Calculated properties

Within SevenNet-0 (machine-learned potential), a neutral As-on-P antisite in In3P2As in Imm2 (30-atom cell, from the pure elements) is found to have a formation energy of -0.01 eV.
Within MACE-MPA-0 (machine-learned potential), neutral V_Te (next to 3 Cr) in hexagonal MoCrTe4 in P-6m2 (24-site supercell, all Δμ = 0 relative to the elemental phases) (remark: doubtful: it includes the strain energy of another functional's geometry) is found to have a formation energy of 0.46 eV.
Neutral V_Li in monoclinic LiCrO2 (lithium chromium oxide) in C2/m (32-site supercell, all Δμ = 0 relative to the elemental phases) was studied in WC (remark: doubtful: it includes the strain energy of another functional's geometry), where its formation energy equals 3.03 eV.
Neutral V_Te (6-fold site) in rhombohedral GeSb2Se2Te2 in R3m (28-site supercell, all Δμ = 0 relative to the elemental phases) was studied in optB86b-vdW (remark: doubtful: it includes the strain energy of another functional's geometry), where its formation energy equals 1.81 eV.
A neutral Y vacancy in hcp Y in P63/mmc (36-atom cell, from the pure elements) was studied in DFT-r2SCAN, where its formation energy equals 2.10 eV.
A neutral In-on-Ga antisite in In2AlGaO6 in R3 (40-atom cell, from the pure elements) was studied in SevenNet-0 (machine-learned potential), where its formation energy equals 0.70 eV.
Within DFT-PBE, neutral Ga_i in rhombohedral AlGaF6 in R-3 (32-site supercell, all Δμ = 0 relative to the elemental phases) (remark: doubtful) is found to have a formation energy of 4.27 eV.
Neutral V_Si in willemite-II silicon nitride (in the nitrogen-rich limit, using a cell of 28 atoms) was studied in DFT (LDA) (remark: doubtful: it includes the strain energy of another functional's geometry), where its formation energy equals 8.09 eV.
Within PET-OMat-S+D3(BJ) (machine-learned potential), neutral V_In in trigonal InGa3Se4 in P3m1 (referenced to the elemental phases, 32 atoms per supercell, biaxial ε_∥ = -1% in (0001)) is found to have a formation energy of 2.85 eV.
Within PET-OMat-S (machine-learned potential), neutral N_i in monoclinic W2MoGe2Si4 in Cm (27-site supercell, all Δμ = 0 relative to the elemental phases) is found to have a formation energy of 2.61 eV.
Within DFT-PBE, neutral V_Mg (site 3 of 3) in trigonal MgZnO2 in P3m1 (36-site supercell, all Δμ = 0 relative to the elemental phases) is found to have a formation energy of 8.18 eV.
Within AM05, a neutral Ti vacancy (next to 4 Ge and 6 Si) in TiGeSi in F222 (36-atom cell, from the pure elements) (remark: doubtful: it includes the strain energy of another functional's geometry) is found to have a formation energy of 3.78 eV.
A neutral Se-on-Te antisite (next to 2 Cd and 4 Mg) in Mg2Cd2SeTe3 in Pmmm (32-atom cell, from the pure elements) was studied in DFT-r2SCAN, where its formation energy equals -0.51 eV.
Within RPBE, a neutral Ge vacancy (site 2 of 2) in Ge5SiN8 in I-4 (28-atom cell, from the pure elements) (remark: doubtful: it includes the strain energy of another functional's geometry) is found to have a formation energy of 7.16 eV.
Within DFT-r2SCAN, neutral Al_i in zinc blende aluminum phosphide (in the aluminum-rich limit, using a cell of 54 atoms) is found to have a formation energy of 4.36 eV.
Within DFT-PBEsol, neutral Mo_Al (site 2 of 5) in trigonal WMoAl10 in P312 (48-site supercell, all Δμ = 0 relative to the elemental phases) (remark: doubtful) is found to have a formation energy of 0.52 eV.
Neutral V_La in rhombohedral CsLaS2 in R-3m (+2% biaxial epitaxial strain on (0001) (ordered-phase indexing), 28-atom simulation cell, elemental phases as reference) was studied in MACE-MPA-0 (machine-learned potential), where its formation energy equals 9.25 eV.
Within SevenNet-0 (machine-learned potential), neutral V_Ga in orthorhombic In3GaAsSb3 in Pmm2 (32-site supercell, all Δμ = 0 relative to the elemental phases) is found to have a formation energy of 1.44 eV.
Neutral Be_Ga in hexagonal Be3Ga in P-6m2 (in the beryllium-rich limit, using a cell of 48 atoms) was studied in DFT-PBEsol (remark: doubtful), where its formation energy equals 0.70 eV.
Within DFT-PBEsol, a neutral Se vacancy in Zn3SeTe2 in I-4m2 (30-atom cell, from the pure elements) is found to have a formation energy of 3.34 eV.
Within DFT-PBEsol, neutral H_i in tetragonal GaAlP2 in P-4m2 (32-site supercell, all Δμ = 0 relative to the elemental phases) is found to have a formation energy of 1.76 eV.
A neutral W vacancy (site 3 of 3) in W3MoS7Se in P3m1 (48-atom cell, from the pure elements) was studied in PBE+D3(BJ), where its formation energy equals 6.37 eV.
A neutral Ag vacancy (site 7 of 10) in Ag10Cu2Sn3Sb in Pm (32-atom cell, from the pure elements) was studied in PET-OMAD-S (machine-learned potential), where its formation energy equals 0.30 eV.
Neutral Pb_Te (site 2 of 3) in monoclinic PbGe3Te4 in Cm (24-site supercell, all Δμ = 0 relative to the elemental phases) was studied in DFT-PBEsol, where its formation energy equals 1.57 eV.
Within PW91, a neutral P vacancy in BaPtP in P213 (24-atom cell, from the pure elements) (remark: doubtful: it includes the strain energy of another functional's geometry) is found to have a formation energy of 2.94 eV.
A neutral Nb vacancy in 1T-NbS2 in P-3m1 (under +1% of biaxial strain in the (0001) plane, 27-atom cell, Nb-rich) was studied in PET-OMat-S (machine-learned potential) (remark: doubtful: it includes the strain energy of another functional's geometry), where its formation energy equals 4.15 eV.
Neutral V_Ru in rutile ruthenium dioxide (in the ruthenium-rich limit, using a cell of 24 atoms) was studied in MACE-MPA-0 (machine-learned potential), where its formation energy equals 3.04 eV.
A neutral Cu interstitial in rock-salt NaCl in Fm-3m (32-atom cell, Na-rich) was studied in DFT-PBEsol, where its formation energy equals 4.12 eV.
Neutral V_P (4-fold site) in rhombohedral InBP2 in R3m (28-site supercell, all Δμ = 0 relative to the elemental phases) was studied in DFT-PBEsol, where its formation energy equals -0.45 eV.
Neutral V_Cr in rhombohedral TiCrC2 in R-3m (28-site supercell, all Δμ = 0 relative to the elemental phases) was studied in DFT-PBEsol, where its formation energy equals 4.97 eV.
Neutral N_i in monoclinic AuSn4 in C2/c (30-site supercell, all Δμ = 0 relative to the elemental phases) was studied in PET-OMAD-S (machine-learned potential), where its formation energy equals 1.12 eV.
Neutral V_Zn in tetragonal BaZnAsF in P4/nmm (32-site supercell, all Δμ = 0 relative to the elemental phases) was studied in SevenNet-l3i5 (machine-learned potential), where its formation energy equals 1.16 eV.